| Formula | Symmetry | Method | Result |
|---|---|---|---|
| V₄Mo₅ | I4/mmm | PET-OMat-S (machine-learned potential) | G_Hill 66.49 GPa; Young's modulus E in the Hill approximation 181.3 GPa; single-crystal elastic constant C11 365.0 GPa; single-crystal elastic constant C12 149.9 GPa; single-crystal elastic constant C13 147.9 GPa; single-crystal elastic constant C33 366.8 GPa |
| AgBiF₄ | P4/mmm | GGA-PBEsol | G_Hill 23.63 GPa; Young's modulus E in the Hill approximation 64.51 GPa; single-crystal elastic constant C11 136.7 GPa; single-crystal elastic constant C12 69.05 GPa; single-crystal elastic constant C13 53.31 GPa; single-crystal elastic constant C33 103.9 GPa |
| TiMnIrZn | F-43m | MACE-MPA-0 (machine-learned potential) | G_Hill 59.26 GPa; Young's modulus E in the Hill approximation 159.4 GPa; single-crystal elastic constant C11 203.8 GPa; single-crystal elastic constant C12 155.7 GPa; single-crystal elastic constant C44 106.6 GPa; Poisson's ratio (Voigt–Reuss–Hill average) 0.345 |
| Hf₃Zr₂MnGaSb₂ | Amm2 | PET-OMat-S (machine-learned potential) | G_Hill 44.85 GPa; Young's modulus E in the Hill approximation 117.5 GPa; highest Γ-point phonon frequency of the simulation cell 273.8 cm⁻¹; Poisson's ratio (Voigt–Reuss–Hill average) 0.309; longitudinal wave velocity of the polycrystalline aggregate 4.157 km s⁻¹; polycrystalline shear wave velocity 2.183 km s⁻¹ |